Calculated properties

* orthorhombic ordered CrSeCl0.5I0.5 [No. 25], two-dimensional structure, number of layers: 2: rVV10 cleavage energy E_cl 0.35 J m-2